Relaxed structures from a DFT study of atomic Co adsorbed on Al/Co-terminated CoAl(110) precovered with 2.2 I per nm²

They can include metastable forms and reference structures, such as a clean host or a free molecule. Learned potentials proposed many of the starting structures, and made any amorphous part.

A slab (Al32Co33I2, net moment 3.3 μB), relaxed in rev-vdW-DF2 with the first 32 atoms held:
67
Lattice="9.8332 0 0 -3.2777 9.2708 0 0 0 22.5" pbc="T T F"
Al 0 0 6
Co 2.458 0 6
Al 4.917 0 6
Co 7.375 0 6
Co -0.819 2.318 6
Al 1.639 2.318 6
Co 4.097 2.318 6
Al 6.555 2.318 6
Al -1.639 4.635 6
Co 0.819 4.635 6
Al 3.278 4.635 6
Co 5.736 4.635 6
Co -2.458 6.953 6
Al 0 6.953 6
Co 2.458 6.953 6
Al 4.917 6.953 6
Co 0.819 1.159 8.007
Al 3.278 1.159 8.007
Co 5.736 1.159 8.007
Al 8.194 1.159 8.007
Al 0 3.477 8.007
Co 2.458 3.477 8.007
Al 4.917 3.477 8.007
Co 7.375 3.477 8.007
Co -0.819 5.794 8.007
Al 1.639 5.794 8.007
Co 4.097 5.794 8.007
Al 6.555 5.794 8.007
Al -1.639 8.112 8.007
Co 0.819 8.112 8.007
Al 3.278 8.112 8.007
Co 5.736 8.112 8.007
Al 0.021 0.012 10.017
Co 2.456 0.005 9.998
Co -0.82 2.323 10.004
Al 1.639 2.318 10.016
Co 4.097 2.313 10.004
Al 6.556 2.318 10.012
Co 0.821 4.631 9.998
Al 3.257 4.624 10.018
Co 5.73 4.641 10.014
Al 8.185 4.644 10.033
Co 2.471 6.945 10.009
Al 0 6.953 9.991
Al 4.917 6.953 9.992
Co 7.361 6.962 10.009
Al 1.648 9.262 10.033
Co 4.103 9.265 10.015
Co -0.781 5.851 11.932
Co 0.781 8.055 11.932
Co 0.858 1.208 11.995
Co 5.77 1.213 11.993
Co 2.422 3.426 11.995
Co 7.339 3.423 11.993
Co 4.111 5.823 11.971
Co 5.722 8.084 11.971
Al 3.348 1.093 12.06
Al 8.265 1.115 12.053
Al -0.07 3.542 12.06
Al 4.846 3.521 12.053
Al 1.654 5.78 12.14
Al 6.625 5.76 12.144
Al -1.654 8.125 12.14
Al 3.208 8.147 12.143
Co 4.916 6.956 13.698
I 1.633 2.319 14.237
I 6.562 2.314 14.234

A slab (Al32Co33I2, net moment 3.1 μB), relaxed in rev-vdW-DF2 with the first 32 atoms held:
67
Lattice="9.8332 0 0 -3.2777 9.2708 0 0 0 22.5" pbc="T T F"
Al 0 0 6
Co 2.458 0 6
Al 4.917 0 6
Co 7.375 0 6
Co -0.819 2.318 6
Al 1.639 2.318 6
Co 4.097 2.318 6
Al 6.555 2.318 6
Al -1.639 4.635 6
Co 0.819 4.635 6
Al 3.278 4.635 6
Co 5.736 4.635 6
Co -2.458 6.953 6
Al 0 6.953 6
Co 2.458 6.953 6
Al 4.917 6.953 6
Co 0.819 1.159 8.007
Al 3.278 1.159 8.007
Co 5.736 1.159 8.007
Al 8.194 1.159 8.007
Al 0 3.477 8.007
Co 2.458 3.477 8.007
Al 4.917 3.477 8.007
Co 7.375 3.477 8.007
Co -0.819 5.794 8.007
Al 1.639 5.794 8.007
Co 4.097 5.794 8.007
Al 6.555 5.794 8.007
Al -1.639 8.112 8.007
Co 0.819 8.112 8.007
Al 3.278 8.112 8.007
Co 5.736 8.112 8.007
Co 2.452 0.015 9.995
Al 4.92 0.001 10.011
Co -0.81 2.309 10.001
Al 1.638 2.329 10.018
Co 4.087 2.328 9.991
Al 6.557 2.309 9.991
Al -1.633 4.629 10.011
Co 0.821 4.644 10.009
Co 5.713 4.624 9.971
Co 2.466 6.946 10.005
Co -2.46 6.961 9.983
Al 0.001 6.957 10.014
Al 4.914 6.954 10.034
Co 4.117 9.258 10.007
Al 9.831 0.001 10.071
Al 3.271 4.641 10.068
Co 5.766 1.195 11.922
Co 7.346 3.413 11.919
Al 6.554 5.671 11.929
Co 0.813 8.094 11.937
Co 0.844 1.256 12
Co 2.408 3.443 12.006
Co -0.827 5.841 12.014
Co 4.106 5.854 12.035
Al 3.364 1.132 12.073
Al 8.211 1.139 12.133
Al -0.083 3.546 12.079
Al 4.884 3.472 12.115
Al 1.636 5.79 12.139
Co 5.722 8.042 12.064
Al -1.625 8.218 12.063
Al 3.214 8.171 12.069
Co -2.168 6.642 13.713
I 1.664 2.31 14.253
I 5.094 6.828 14.335

A slab (Al32Co33I2, net moment 2.9 μB), relaxed in rev-vdW-DF2 with the first 32 atoms held:
67
Lattice="9.8332 0 0 -3.2777 9.2708 0 0 0 22.5" pbc="T T F"
Al 0 0 6
Co 2.458 0 6
Al 4.917 0 6
Co 7.375 0 6
Co -0.819 2.318 6
Al 1.639 2.318 6
Co 4.097 2.318 6
Al 6.555 2.318 6
Al -1.639 4.635 6
Co 0.819 4.635 6
Al 3.278 4.635 6
Co 5.736 4.635 6
Co -2.458 6.953 6
Al 0 6.953 6
Co 2.458 6.953 6
Al 4.917 6.953 6
Co 0.819 1.159 8.007
Al 3.278 1.159 8.007
Co 5.736 1.159 8.007
Al 8.194 1.159 8.007
Al 0 3.477 8.007
Co 2.458 3.477 8.007
Al 4.917 3.477 8.007
Co 7.375 3.477 8.007
Co -0.819 5.794 8.007
Al 1.639 5.794 8.007
Co 4.097 5.794 8.007
Al 6.555 5.794 8.007
Al -1.639 8.112 8.007
Co 0.819 8.112 8.007
Al 3.278 8.112 8.007
Co 5.736 8.112 8.007
Co 7.365 0.014 10.001
Al 9.826 0.005 10.036
Al 1.644 2.312 10.024
Co 4.101 2.325 9.984
Co 9.009 2.313 10.003
Al -1.642 4.643 10.019
Co 0.834 4.634 10.007
Al 3.278 4.634 10.045
Co 5.744 4.639 9.996
Al 0.002 6.944 10.031
Co -2.451 6.953 9.993
Co 2.456 6.952 9.997
Al 4.909 6.97 9.999
Co -0.839 9.251 9.972
Al 1.652 9.261 10.014
Al 6.556 2.321 10.057
Al 3.259 1.043 11.923
Co 4.097 5.862 11.934
Co 0.833 8.087 11.945
Co 5.708 8.117 11.937
Co 0.815 1.191 12.026
Co 5.698 1.157 12.034
Al 0.009 3.477 11.98
Co 7.419 3.529 12.011
Co -0.833 5.769 12.006
Al 8.171 1.155 12.126
Co 2.457 3.421 12.059
Al 4.946 3.577 12.064
Al 1.656 5.789 12.109
Al 6.505 5.86 12.08
Al -1.665 8.097 12.104
Al 3.274 8.139 12.166
Co 4.334 2.021 13.705
I -1.604 4.66 14.24
I 1.767 2.221 14.307
